Computed values

r2SCAN and r2SCAN+rVV10 run on thiogallate-type CdAl2Se4 finished: highest polar LO phonon frequency = 400 cm^-1
r2SCAN+U+rVV10 and HSE06 run on CoS2O6F2 (P-3, trigonal) finished: highest polar LO phonon frequency = 1339 cm^-1